DFT results

Formula & Method & Computed band gap E$_g$ [eV] \\
\hline
zinc-blende tin carbide & GGA-PBEsol & 0.78 \\